{"compound": "diamond cubic silicon", "space_group": "Fd3̄m, cubic", "system": "sulfur–platinum defect pair (S_Si–Pt_Si), charge 0, spin 1, about C3v symmetry, nucleus: Si with 4 Si at 2.36 Å, 3.8 Å from the atom with the most spin, mean of 6 alike", "method": "PBEsol on HSE06 geometries", "remark": "the ground state is unsure; a mean over unlike nuclei or directions; not a gapped ground state in this method; sensitive to the k-mesh; rough, as it's sensitive to the k-mesh; the isotropic part lacks core polarization", "²⁹Si isotropic hf coupling (Axx + Ayy + Azz)/3 [MHz]": -10.3, "anisotropic ²⁹Si hyperfine constant b (A∥ = a + 2b) [MHz]": -0.91}
{"compound": "4H-silicon carbide", "system": "carbon–boron defect pair (C_Si–B_Si), 4H polytype, charge 0, spin 1/2, on the quasi-cubic site of Si and the quasi-cubic site of Si, about C1 symmetry, nucleus: Si with 4 C at 1.88 to 1.92 Å, 4.31 Å from the atom with the most spin", "method": "r2SCAN on HSE06 geometries", "remark": "the isotropic part lacks core polarization", "²⁹Si isotropic hf coupling (Axx + Ayy + Azz)/3 [MHz]": -18.1, "anisotropic ²⁹Si hyperfine constant b (A∥ = a + 2b) [MHz]": -2.65}
{"compound": "β-silicon nitride", "space_group": "P6₃/m, hexagonal", "system": "niobium replacing silicon (Nb_Si), charge -1, spin 1, about Cs symmetry, nucleus: Si with 4 N at 1.66 to 1.76 Å, 3.03 Å from the atom with the most spin, mean of 2 alike", "method": "r2SCAN on HSE06 geometries", "remark": "the isotropic part lacks core polarization", "²⁹Si isotropic hf coupling (Axx + Ayy + Azz)/3 [MHz]": -17.1, "anisotropic ²⁹Si hyperfine constant b (A∥ = a + 2b) [MHz]": -0.91}